Formula  Symmetry  System  Method  Remark  γ_surf [J m⁻²]
MgMnO3  R3c  (01-12) surface  DFT (r2SCAN)  may be polar  1.60
Pb4Pt3Sn5O24 (lead platinum tin oxide)  P2, #3  (201) face  r2SCAN+rVV10  -  1.34
CsDyS2 (cesium dysprosium sulfide)  P6_3/mmc, #194  (10-12) face  r2SCAN+rVV10  -  0.63
Sc2Si3 (scandium silicide)  Cmcm, #63  (131) face  DFT (r2SCAN)  -  0.86
Ta2Co2GaSb (tantalum cobalt gallium antimonide)  I-42d, #122  (101) face, no spin  r2SCAN+rVV10  -  2.75
Li3Zn4NbS8 (lithium zinc niobium sulfide)  P-4, #81  (111) face  DFT (r2SCAN)  may be polar  0.52
LiScTi2O6  R3  (01-12) surface  DFT (r2SCAN)  -  1.28
Li10Mg3Zn7N10 (lithium magnesium zinc nitride)  C222, #21  (111) face  DFT (r2SCAN)  -  1.23
Ba3O(O2)2(110)  I4mm, #107  -  DFT (r2SCAN)  -  0.46
Ga2V4O9 (gallium vanadium oxide)  P-3c1, #165  (01-12) face  DFT (r2SCAN)  -  1.37
ZrIn intermetallic  Cmcm, #63  (112) face  DFT (PBEsol)  -  1.41
Hf2TaSi2 (hafnium tantalum silicide)  P4/mbm, #127  (221) face  DFT (PBEsol)  -  2.56